DFT results

PBE run on ordered W₀.₇₅Mo₀.₂₅O₃ [P4, no. 75], Ta substituting for W (site 3 of 3), 1 in 6 finished: calculated widest DOS gap near the Fermi level E_F = 0.228 eV, calculated gap between the highest occupied and lowest unoccupied levels = 0.000 eV
WC run on SnGeO4 [P-421m] finished: calculated widest DOS gap near the Fermi level E_F = 0.989 eV, calculated gap between the highest occupied and lowest unoccupied levels = 0.989 eV